A neutral Ag vacancy in Ca2YAgSe4 [P2/m] (32-atom cell, from the pure elements) was studied in HSE06 (remark: doubtful: it includes the strain energy of another functional's geometry), where its E_form equals 1.26 eV.
Within LDA, a neutral S vacancy (site 6 of 7) in NbW3S7Se [Cm] (24-atom cell, from the pure elements) (remark: doubtful: it includes the strain energy of another functional's geometry) is found to have an E_form of 3.56 eV.
Within PBEsol, a neutral vacant selenium site (next to 1 In and 3 Mg) in Cu1 In1 Mg2 Se4 [No. 8] (32-atom host supercell, chemical potentials taken from the elemental phases) is found to have an E_form of 3.01 eV.
Within PBEsol, a neutral vacant indium site in Al1 As1 In1 Sb1 [No. 31] (32-atom host supercell, chemical potentials taken from the elemental phases) is found to have an E_form of 3.06 eV.
Within PET-OMAD-S (machine-learned potential), a neutral vacant bismuth site (4-fold site) in Bi4 Mg5 Sr1 [No. 164] (40-atom host supercell, chemical potentials taken from the elemental phases) is found to have an E_form of 2.39 eV.
Within PBEsol, a neutral Ag-on-Ga antisite in AgGaSe2O8 [C2/m] (48-atom cell, from the pure elements) is found to have an E_form of 5.13 eV.
Within PBEsol, a neutral vacant carbon site (next to 6 Sc) in B1 C3 Sc3 [No. 123] (28-atom host supercell, chemical potentials taken from the elemental phases) is found to have an E_form of 0.44 eV.
Within HSE06, a neutral vacant iridium site (site 4 of 4) in Ir9 Pt1 W2 [No. 123] (48-atom host supercell, chemical potentials taken from the elemental phases) (remark: doubtful: it includes the strain energy of another functional's geometry) is found to have an E_form of 2.82 eV.
Within MACE-MPA-0 (machine-learned potential), a neutral Ga interstitial in Ag14GaGe [Amm2] (32-atom cell, from the pure elements) is found to have an E_form of 1.41 eV.
A neutral vacant boron site (site 2 of 2) in Al3 B4 O12 Yb1 [No. 155] (40-atom host supercell, chemical potentials taken from the elemental phases) was studied in PET-OMat-S (machine-learned potential), where its E_form equals 10.26 eV.
A neutral vacant cobalt site (site 4 of 7) in Co13 Ni3 [No. 38] (32-atom supercell, Ni-rich conditions) was studied in r2SCAN, where its E_form equals 1.73 eV.
Within HSE06, a neutral Sc-on-Ga antisite (14-fold site) in ScCoGa3 [Pm-3m] (30-atom cell, from the pure elements) (remark: doubtful: it includes the strain energy of another functional's geometry) is found to have an E_form of -0.11 eV.
Within LDA, a neutral vacant selenium site (site 5 of 5) in Pt2 Se10 Ta2 Zr1 [No. 164] (45-atom host supercell, chemical potentials taken from the elemental phases) (remark: doubtful: it includes the strain energy of another functional's geometry) is found to have an E_form of 2.24 eV.
Within PET-MAD-S 1.6 (machine-learned potential), a neutral vacant palladium site in Au1 Ca1 Pd1 [No. 12] (36-atom host supercell, chemical potentials taken from the elemental phases) is found to have an E_form of 1.74 eV.
A neutral Zn vacancy (next to 4 S) in Cd2ZnS2Se [R3] (48-atom cell, from the pure elements) was studied in HSE06 (remark: doubtful: it includes the strain energy of another functional's geometry), where its E_form equals 5.11 eV.
A neutral vacant cobalt site (next to 4 Ag, 4 Co and 4 Nb) in Ag2 Co4 Nb1 Ti1 [No. 115] (32-atom host supercell, chemical potentials taken from the elemental phases) was studied in MACE-MPA-0 (machine-learned potential), where its E_form equals 1.39 eV.
Within r2SCAN, a neutral hafnium-on-antimony antisite defect in Hf6 Sb2 V1 [No. 157] (27-atom host supercell, chemical potentials taken from the elemental phases) is found to have an E_form of 3.08 eV.
Within HSE06, a neutral vacant copper site (site 1 of 4) in Au5 Cu7 [No. 12] (36-atom supercell, Cu-rich conditions) (remark: doubtful: it includes the strain energy of another functional's geometry) is found to have an E_form of 0.80 eV.
Within BLYP, a neutral vacant titanium site (next to 4 Mo, 4 Ni and 6 Ti) in Mo1 Ni2 Ti3 [No. 123] (24-atom host supercell, chemical potentials taken from the elemental phases) (remark: doubtful: it includes the strain energy of another functional's geometry) is found to have an E_form of 1.94 eV.
Within r2SCAN, a neutral vacant indium site (site 1 of 2) in Au1 In3 Pd12 [No. 123] (32-atom host supercell, chemical potentials taken from the elemental phases) is found to have an E_form of 3.41 eV.
Within r2SCAN, a neutral vacant yttrium site (next to 2 As, 1 S and 3 Te) in As3 S1 Te4 Y8 [No. 166] (32-atom host supercell, chemical potentials taken from the elemental phases) is found to have an E_form of 2.02 eV.
Within HSE06, a neutral palladium self-interstitial in Pd3 Pt1 Te8 [No. 12] (36-atom host supercell, chemical potentials taken from the elemental phases) (remark: doubtful: it includes the strain energy of another functional's geometry) is found to have an E_form of -0.37 eV.
A neutral vacant indium site (6-fold site) in Au3 In3 Pd1 Sn2 [No. 156] (36-atom host supercell, chemical potentials taken from the elemental phases) was studied in r2SCAN+SOC (remark: doubtful: it includes the strain energy of another functional's geometry), where its E_form equals 1.40 eV.
Within r2SCAN, a neutral gold-on-indium antisite defect (9-fold site) in Au1 In2 Ni3 [No. 187] (36-atom host supercell, chemical potentials taken from the elemental phases) is found to have an E_form of 1.27 eV.
A neutral H interstitial in RuSn [Pm-3m] (32-atom cell, Sn-rich) was studied in PBEsol (remark: doubtful), where its E_form equals 0.97 eV.
A neutral gold-on-cobalt antisite defect in Au1 Co1 O2 [No. 166] (28-atom host supercell, chemical potentials taken from the elemental phases) was studied in HSE06 (remark: doubtful: it includes the strain energy of another functional's geometry), where its E_form equals 7.18 eV.
Within r2SCAN, a neutral vacant arsenic site in Al4 As1 Sb3 [No. 121] (32-atom host supercell, chemical potentials taken from the elemental phases) is found to have an E_form of 4.30 eV.
Within MS-B86bl, a neutral vacant calcium site in Ca2 Mg1 P3 Pt7 [No. 119] (26-atom host supercell, chemical potentials taken from the elemental phases) (remark: doubtful: it includes the strain energy of another functional's geometry) is found to have an E_form of 3.79 eV.
Within optB88-vdW, a neutral titanium-on-palladium antisite defect (site 3 of 3) in Pd3 Se2 Te8 Ti2 [No. 156] (45-atom host supercell, chemical potentials taken from the elemental phases) (remark: doubtful: it includes the strain energy of another functional's geometry) is found to have an E_form of -1.35 eV.
Within GAM, a neutral vacant selenium site in Pd3 Se4 Y1 [No. 223] (32-atom host supercell, chemical potentials taken from the elemental phases) is found to have an E_form of 1.37 eV.
Within optPBE-vdW, a neutral vacant arsenic site (site 4 of 5) in Al7 As5 P2 [No. 8] (42-atom host supercell, chemical potentials taken from the elemental phases) (remark: doubtful: it includes the strain energy of another functional's geometry) is found to have an E_form of 3.73 eV.
Neutral hydrogen at an interstitial site in Al5 N6 Sc1 [No. 115] (48-atom host supercell, chemical potentials taken from the elemental phases) was studied in WC (remark: doubtful: it includes the strain energy of another functional's geometry), where its E_form equals 1.52 eV.